Computed values

Au3GaTe2Se2 (Cm, monoclinic), (2,2) superlattice | HSE06 (remark: doubtful: it includes the strain energy of another functional's geometry) | energy of formation: -0.13 eV per atom
BaTiS3 (Pm-3m, cubic) | HSE06 | energy of formation: -1.80 eV per atom
NbMo2Ru3 (P-6m2) | PBEsol | energy of formation: 0.06 eV per atom
VMoGe4 (Cmmm, orthorhombic), (1,1) superlattice | r2SCAN | energy of formation: -0.09 eV per atom
CaMgLa2Ga8 (P-4m2, tetragonal), (2,2) superlattice | r2SCAN+SOC | energy of formation: -0.42 eV per atom
Nb5RuSiGe (P-4m2), 2 + 2 superlattice | r2SCAN | energy of formation: -0.47 eV per atom
Mn10FeCo (Cmmm, orthorhombic), (2,2) superlattice | PBEsol (remark: doubtful) | energy of formation: -0.03 eV per atom
CaPdAlSi (R3m, rhombohedral) | RPA@r2SCAN | energy of formation: -0.55 eV per atom
YLuBi2O8 (C2, monoclinic), (1,1) superlattice | PBEsol | energy of formation: -2.07 eV per atom
MgZnC (P4/nmm, tetragonal), (3,3) superlattice | HSE06 | energy of formation: 0.44 eV per atom
CoNi3Ge2 (P4mm, tetragonal) | rSCAN (remark: doubtful: it includes the strain energy of another functional's geometry) | energy of formation: -0.16 eV per atom
TaOF2 (P4/mmm, tetragonal) | r2SCAN | energy of formation: -2.97 eV per atom
CuIn2AsS2 (I-4m2) | PBEsol | energy of formation: -0.38 eV per atom
In2GaAlSb2As2 (Cm, monoclinic), (4,4) superlattice | LAK (remark: doubtful: it includes the strain energy of another functional's geometry) | energy of formation: -0.33 eV per atom
Cs2AuCuTeSe (Cm, monoclinic), (1,1) superlattice | PET-OMat-S+D3(BJ) (machine-learned potential) | energy of formation: -0.62 eV per atom
CrIrCo (P21/m, monoclinic) | r2SCAN | energy of formation: 0.07 eV per atom
Sc4FeCo (I422) | PBEsol | energy of formation: -0.18 eV per atom
Ru2Ni4Al2C (P4/mmm) | PET-OMat-S (machine-learned potential) | energy of formation: -0.28 eV per atom
Pd3Pt3Cu4 (P2/m), 1 + 1 superlattice | r2SCAN | energy of formation: -0.06 eV per atom
Sc3CuPt (P2/c, monoclinic), (2,2) superlattice | PET-MAD-S 1.6 (machine-learned potential) | energy of formation: -0.64 eV per atom
Cu3Ti-type Cu3Sn | HSE06 (remark: doubtful: it includes the strain energy of another functional's geometry) | energy of formation: -0.05 eV per atom [measured: formation enthalpy -32.8 kJ/mol (orthorhombic Cu3Ti type)]
Nb3Ru (Cmcm, orthorhombic) | OFR2 (remark: doubtful: it includes the strain energy of another functional's geometry) | energy of formation: -0.21 eV per atom
NbB2 (R-3m, rhombohedral) | HSE06 (remark: doubtful: it includes the strain energy of another functional's geometry) | energy of formation: -0.74 eV per atom [measured: NbB2 (P6/mmm): formation enthalpy -251.2 kJ/mol (298 K)]
β-MoGe2 (I4/mmm, tetragonal) | r2SCAN | energy of formation: -0.10 eV per atom